DFT results

Q: What does DFT (PBEsol) give for monoclinic CsY<sub>5</sub>S<sub>8</sub> [C2/m]?
A: The V/N is 26.4 Å³ per atom.

Q: What does MACE-MPA-0+D3(BJ) (machine-learned potential) give for monoclinic Ga<sub>2</sub>Al<sub>4</sub>P<sub>3</sub>As<sub>3</sub> [Pm] (under biaxial strain of -0.5% in the (001) plane)?
A: The V/N is 21.3 Å³ per atom.

Task: estimate the DFT (r2SCAN) result for monoclinic Ti<sub>2</sub>WCo<sub>3</sub>AlGe<sub>2</sub> [Pm] (remark: doubtful).
Answer: V/N 13.5 Å³ per atom

Q: What does GFN1-xTB (tight binding) give for rhombohedral ordered Ge<sub>0.125</sub>Si<sub>0.875</sub> [R-3m] (under biaxial strain of +0.8% in the (0001) plane)?
A: The V/N is 23.6 Å³ per atom.